DFT results

* HfTi4Mn (space group C2/m): r2SCAN imaginary part of the dielectric constant due to interband transitions at 3 eV 20, imaginary part of the dielectric constant due to interband transitions at 5 eV 10
* Ag2CuAl (space group P4mm): r2SCAN imaginary part of the dielectric constant due to interband transitions at 0.5 eV 24, imaginary part of the dielectric constant due to interband transitions at 0.75 eV 44, imaginary part of the dielectric constant due to interband transitions at 1 eV 27, imaginary part of the dielectric constant due to interband transitions at 1.25 eV 28, imaginary part of the dielectric constant due to interband transitions at 1.5 eV 22, imaginary part of the dielectric constant due to interband transitions at 2 eV 12
* MnZn2Ga (space group I4/mmm): r2SCAN electron occupation of the 3d subshell per manganese atom 5.8, barycentre of the filled part of the Mn 3d band referenced to the Fermi energy -2.78 eV, electron occupation of the 3d subshell per zinc atom 10, barycentre of the filled part of the Zn 3d band referenced to the Fermi energy -7.66 eV, electron occupation of the 4s subshell per gallium atom 1.5, barycentre of the filled part of the Ga 4s band referenced to the Fermi energy -6.87 eV
* RhIr2Te6 (space group C2/m): r2SCAN electron occupation of the 4d subshell per rhodium atom 8.3, barycentre of the filled part of the Rh 4d band referenced to the Fermi energy -3.24 eV, electron occupation of the 5d subshell per iridium atom 8.0, barycentre of the filled part of the Ir 5d band referenced to the Fermi energy -3.21 eV, electron occupation of the 5s subshell per tellurium atom 1.8, barycentre of the filled part of the Te 5s band referenced to the Fermi energy -12.16 eV
* SmMnSi (space group P4/nmm): r2SCAN G-modulus 59.7 GPa, modulus of elasticity 144 GPa, lateral contraction ratio ν 0.20, density 6.38 g cm⁻³, bulk modulus under hydrostatic loading 81.2 GPa, universal anisotropy index A^U 0.12
* Ba2OS (space group Pnma): HSE06 calculated minimum direct energy gap 3.29 eV, calculated band gap including spin-orbit coupling 3.28 eV
* C18H22CoN4O16 (space group P-1): r2SCAN+rVV10 effective mass of electrons 11.00 m_e
* Ba2ZnSbO6 (space group Fm-3m): HSE06 calculated bandgap Eg for a single spin orientation 3.85 eV
* Sr4Rh9Ga5 (space group R-3m): r2SCAN bare plasma frequency ωpl 3.25 eV, Fermi-surface rms average of vF 3.64 ×10⁵ m/s, ρ0λ product 19.9 ×10⁻¹⁶ Ω m², ħω_p,min 2.83 eV, highest plasma frequency ωp in any direction 3.97 eV, best-axis ρλ 13.9 ×10⁻¹⁶ Ω m²
* Cu3Se2Cl2 (space group P2/m): r2SCAN dNN(Cu–Cl) 2.29 angstrom, dNN(Cu–Se) 2.34 angstrom
* Cs4SrCa3Br12 (space group Im-3m): r2SCAN+rVV10 energy offset between the first and second valence bands 0.00 eV
* Y2Co2AlSn3 (space group Cm): r2SCAN bare plasma frequency ωpl 3.09 eV, Fermi-surface rms average of vF 4.99 ×10⁵ m/s, ρ0λ product 27.0 ×10⁻¹⁶ Ω m², ħω_p,min 2.26 eV, highest plasma frequency ωp in any direction 3.69 eV, best-axis ρλ 19.6 ×10⁻¹⁶ Ω m²